r²SCAN predicts that the calcium cadmium fluoride CaCdF4 (R-3m) has a D_calc of 4.78 g/cc, an E_hull (compound itself excluded from the hull) of 1 meV atom⁻¹ and a cohesive energy of the solid of 4.48 eV atom⁻¹.

r²SCAN predicts that MoGeSi (P4/nmm) has a D_calc of 7.26 g/cc, a cohesive energy of the solid of 5.03 eV atom⁻¹ and a DOS at the Fermi level of 0.111 per eV per atom.

r²SCAN gives CsIr2Bi2 (I4/mmm) a D_calc of 10.60 g/cc, an E_hull (compound itself excluded from the hull) of 147 meV atom⁻¹, a cohesive energy of the solid of 3.98 eV atom⁻¹ and a DOS at the Fermi level of 0.33 per eV per atom.

r2SCAN+rVV10 predicts that SnI3Cl3 (P-1) has a D_calc of 3.89 g/cc, an E_hull (compound itself excluded from the hull) of 22 meV atom⁻¹ and a cohesive energy of the solid of 2.36 eV atom⁻¹.

r2SCAN+rVV10 predicts that Pb7GeS8 (P2_13) has a D_calc of 7.19 g/cc, an E_hull (compound itself excluded from the hull) of 30 meV atom⁻¹ and a cohesive energy of the solid of 3.75 eV atom⁻¹.

r²SCAN gives the Sc-Ni-Tl compound ScNi4Tl (F-43m) a D_calc of 9.93 g/cc, an E_hull (compound itself excluded from the hull) of 22 meV atom⁻¹, a cohesive energy of the solid of 4.36 eV atom⁻¹ and a DOS at the Fermi level of 0.72 per eV per atom.

r²SCAN predicts that CaSrNF (R3m) has a D_calc of 3.91 g/cc, an E_hull (compound itself excluded from the hull) of 21 meV atom⁻¹ and a cohesive energy of the solid of 4.53 eV atom⁻¹.

r²SCAN predicts that Cd3BO3As (P6_3/mmc) has a D_calc of 6.46 g/cc, an E_hull (compound itself excluded from the hull) of 121 meV atom⁻¹, a cohesive energy of the solid of 3.86 eV atom⁻¹ and a DOS at the Fermi level of 0.02 per eV per atom.

r²SCAN predicts that the Mg-Ga compound MgGa8 (I4/mmm) has a D_calc of 6.01 g/cc, an E_hull (compound itself excluded from the hull) of 119 meV atom⁻¹, a cohesive energy of the solid of 2.65 eV atom⁻¹ and a DOS at the Fermi level of 0.35 per eV per atom.

r2SCAN+rVV10 gives the lanthanum bromide LaBr2 (I4/mmm) a D_calc of 5.66 g/cc, an E_hull (compound itself excluded from the hull) of 14 meV atom⁻¹, a cohesive energy of the solid of 4.46 eV atom⁻¹ and a DOS at the Fermi level of 0.32 per eV per atom.

r2SCAN+rVV10 predicts that RbNaNb2O6 (R3) has a D_calc of 5.04 g/cc, an E_hull (compound itself excluded from the hull) of 21 meV atom⁻¹ and a cohesive energy of the solid of 6.01 eV atom⁻¹.

r²SCAN gives K2S2O7 (C2) a D_calc of 2.33 g/cc, an E_hull (compound itself excluded from the hull) of 23 meV atom⁻¹ and a cohesive energy of the solid of 4.28 eV atom⁻¹. Measurements on K2S2O7 (C2/c) find a density of 2.512 g/cm³ (298 K).